First-principles data

- adsorbate-free Ir(111), surface Ir atom (bonded to 9 Ir, and to N of the adsorbate; 0.1 Å above the adsorbate-free surface's top heavy atom; one of 2 alike) beside the adsorbed product of the step SiMe3* → SiMe2* + Me* (earlier: SiMe3(NMe2) dissociates at its bond to NMe2), at a coverage of 0.98/nm²: r2SCAN on r2SCAN+rVV10 geometries (remark: the product may have lower forms) Bader charge of Ir (ground state) 0.12 e, Bader charge of Ir (with the core hole, counting its charge) -0.04 e